{"compound": "Ir1 Ru3 V2", "space_group": "P2/m, No. 10", "method": "r²SCAN", "avg. Bader vol. (V) [Å3]": 9.1, "avg. Bader vol. (Ru) [Å3]": 15.6, "avg. Bader vol. (Ir) [Å3]": 16.2}
{"compound": "MgCdS2", "space_group": "P1", "method": "r²SCAN", "single-crystal elastic constant C11 [GPa]": 86.4, "single-crystal elastic constant C12 [GPa]": 38.3, "single-crystal elastic constant C13 [GPa]": 34.4, "single-crystal elastic constant C22 [GPa]": 94.4, "single-crystal elastic constant C23 [GPa]": 51.8, "single-crystal elastic constant C33 [GPa]": 92.8}